Simulation summary

At the MACE-MPA-0 (machine-learned potential) level, BPS2O2 [C2] (remark: doubtful: the cell and its end members may not have kept one structure) shows an energy of mixing from BPO4 and BPS4 in the I-4 structure of 172.6 meV/atom.